First-principles data

We ran PBEsol on the band of the symmetric Si-C stretch of CH3 bonded to Si (mixed with the symmetric Si-O stretch of O bonded to two Si; one mode per cell) at the reacting site after the step O-H* + SiMe3(NMe2) → O-SiMe3* + HNMe2 on OH-functionalized Si(111) surface with one group bonded to each top-layer Si (cell area 1.2 nm²) (remark: not checked against measurements; an idealized termination; the product may have lower forms) and found that its out-of-plane IR intensity per cell is 1.1 km/mol.
When the band of the antisymmetric W-F stretch of F bonded to Ru and W (one mode per cell) at the reacting site after the step WF5* → WF4* + F* (earlier: WF6 dissociates at its bond to F) on bare Ru(0001) (1.0 nm² cell) is calculated with r2SCAN+rVV10 (remark: not checked against measurements; the product may have lower forms), the out-of-plane IR intensity per cell is 0.0 km/mol.
When the band of the C-H stretch of CH3 bonded to O (the highest in wavenumber of 3 such; one mode per cell) at the reacting site before the step OMe* + H* → MeOH (earlier: MeOH dissociates at a bond to H) on clean Ir(111) (cell area 1.0 nm²) is calculated with PBEsol (remark: not checked against measurements), the out-of-plane IR intensity per cell is 11 km/mol.
When the band of the rock of CH3 bonded to three Mo (the higher in wavenumber of 2 such; one mode per cell) at the reacting site after the step AlMe2(OiPr) → AlMe(OiPr)* + Me* on clean Mo(110) (cell area 1.1 nm²) is calculated with rev-vdW-DF2 (remark: not checked against measurements; the product may have lower forms), the out-of-plane IR intensity per cell is 0.0 km/mol.
We ran PBEsol on the band of the W-O stretch of O bonded to Hf and W (one mode per cell) at the reacting site after the step HfCl4 → HfCl3* + Cl* on clean monoclinic WO3(001) surface (cell area 1.1 nm²) (remark: not checked against measurements; the product may have lower forms) and found that its out-of-plane IR intensity per cell is 84 km/mol.
We ran rev-vdW-DF2 on the band of the antisymmetric Si-O stretch of OH bonded to Si (one mode per cell) on a-SiO2 with OSi(CH3)3 and OH surface densities of 2.1 and 2.1 nm⁻² (cell area 1.5 nm²) (remark: not checked against measurements; one small patch, and a learned potential made the glass) and found that its out-of-plane IR intensity per cell is 4.7 km/mol.
We ran rev-vdW-DF2 on the band of the antisymmetric deformation of GeH3 bonded to Si (4 modes per cell) at the reacting site after the step Ge2H6(g) → GeH3* + GeH3* (at the two atoms of one dimer (bare Si and bare Si)) on otherwise hydrogen-passivated Si0.25Ge0.75(001)-2×1 surface (cell area 2.5 nm²) (remark: not checked against measurements; the product may have lower forms) and found that its out-of-plane IR intensity per cell is 3.0 km/mol.
When the band of the twist of CH2 bonded to C and Si (mixed with the rock of CH3 bonded to C; one mode per cell) at the reacting site after the step O-H* + Si(nPr)Cl3 → O-Si(nPr)Cl2* + HCl on hydroxylated alpha-Al2O3 (0001) carrying 15.3 × 10¹⁴ bridging OH/cm² (cell area 1.4 nm²) is calculated with rev-vdW-DF2 (remark: not checked against measurements; the product may have lower forms), the out-of-plane IR intensity per cell is 16 km/mol.
We ran PBEsol on the band of the antisymmetric C-H stretch of CH3 bonded to Al (2 modes per cell) at the reacting site after the step O-H* + O-AlMe2* → (O)2AlMe* + CH4 (earlier: AlMe3 monomer binds at O-H and loses Me as CH4) on amorphous InGaZnO4 with 6.9 OH/nm² (cell area 1.2 nm²) (remark: not checked against measurements; one small patch, and a learned potential made the glass; another conformer than in r2SCAN+rVV10; the product may have lower forms) and found that its out-of-plane IR intensity per cell is 1.0 km/mol.
When the band of the bend of NH bonded to two Si (the lower in wavenumber of 2 such; one mode per cell) at the reacting site before the step N-H* + N-Hf(NH2)3* → (N)2Hf(NH2)2* + NH3 (earlier: HfCl4 binds at N-H and loses Cl as HCl, then NH3 replaces the grafted group's Cl with NH2, releasing HCl (three times)) on (0001) surface of β-Si3N4 bearing 6.0 NH2 and 6.0 NH per square nanometer (cell area 1.5 nm²) is calculated with rev-vdW-DF2 (remark: not checked against measurements), the out-of-plane IR intensity per cell is 0.5 km/mol.
We ran PBEsol on the band of the bend of NH bonded to three Al (the 2nd highest in wavenumber of 3 such; one mode per cell) at the reacting site after the step N-H* + N-Hf(NH2)3* → (N)2Hf(NH2)2* + NH3 (earlier: HfCl4 binds at N-H and loses Cl as HCl, then NH3 replaces the grafted group's Cl with NH2, releasing HCl (three times)) on AlN(10-10) fully covered with Al–NH2 and N–H groups (one adsorbate per top-layer Al or N) (cell area 0.9 nm²) (remark: not checked against measurements; the product may have lower forms; rough, from few k-points) and found that its total in-plane IR intensity per cell (both components added) is 300 km/mol.
We ran r2SCAN+rVV10 on the band of the umbrella of CH3 bonded to Si (3 modes per cell) at the reacting site after the step SiMe3Cl → SiMe3* + Cl* on clean monoclinic HfO2(-111) surface (cell area 1.3 nm²) (remark: not checked against measurements; the product may have lower forms) and found that its out-of-plane IR intensity per cell is 21 km/mol.
When the band of the Hf-Cl stretch of Cl bonded to Hf (the lower in wavenumber of 2 such; one mode per cell) at the reacting site after the step HfCl4 → HfCl3* + Cl* on bare InAs(110) (1.6 nm² cell) is calculated with rev-vdW-DF2 (remark: not checked against measurements; the product may have lower forms), the out-of-plane IR intensity per cell is 0.1 km/mol.
We ran rev-vdW-DF2 on the band of the antisymmetric N-C stretch of CH3 bonded to N (mixed with the rock of CH3 bonded to N; the higher in wavenumber of 2 such; one mode per cell) at the reacting site after the step SiMe3(NMe2) → SiMe3* + NMe2* on clean Cu(111) (cell area 0.9 nm²) (remark: not checked against measurements; the product may have lower forms) and found that its out-of-plane IR intensity per cell is 0.0 km/mol.
When the band of the umbrella of CH3 bonded to N (4 modes per cell) at the reacting site after the step Hf(NEtMe)4 → Hf(NEtMe)3* + NEtMe* on bare buckled-dimer Ge(100)-p(2×2) surface (cell area 1.3 nm²) is calculated with PBEsol (remark: not checked against measurements; another conformer than in r2SCAN+rVV10; the product may have lower forms; rough, from few k-points), the total in-plane IR intensity per cell (both components added) is 160 km/mol.
When the band of the Rh-Si stretch of Si bonded to three C and Rh (mixed with the skeletal bend at Si bonded to three C and Rh; one mode per cell) at the reacting site after the step SiMe3(NMe2) → SiMe3* + NMe2* on bare Rh(111) (1.0 nm² cell) is calculated with rev-vdW-DF2 (remark: not checked against measurements; the product may have lower forms), the out-of-plane IR intensity per cell is 5.6 km/mol.